Calculated properties

| Crystal | Symmetry | Method | Result |
|---|---|---|---|
| Nb4Te4I3Cl9 | No. 1 | HSE06 | computed least direct gap 1.75 eV |
| PbLiBO3 | No. 143 | r2SCAN | net moment 0.00 μB/atom |
| AuBrF | No. 12 | r2SCAN | net moment 0.00 μB/atom |
| LiAuI4 | P21/c | PBE | net moment 0.00 μB/atom |